Computed values

| Crystal | Case | Functional | Remark | O 1s core-level binding energy (CLBE, from the surface's pre-adsorption vacuum level, aligned to one measured peak) [eV] | ΔEB(O 1s) relative to the substrate line [eV] | O 1s CLS in the initial-state approximation, relative to the substrate peak [eV] | Final-state contribution to the O 1s core-level shift relative to the substrate peak [eV] |
|---|---|---|---|---|---|---|---|
| α-cristobalite SiO2(101) with 4.9 single silanols per nm² | surface O atom (bonded to H and Si, and to Hf of the adsorbate; level with the adsorbate-free surface's top heavy atom) beside the adsorbed product of the step O-Hf(NEtMe)3* + H2O → O-Hf(NEtMe)2(OH)* + HNEtMe (earlier: Hf(NEtMe)4 binds at O-H and loses NEtMe as HNEtMe), coverage 0.61 per nm² | r2SCAN ΔSCF on r2SCAN+rVV10 geometries | its lab check passed, but had no case like this; the product may have lower forms | 538.95 | 0.98 | 0.81 | 0.17 |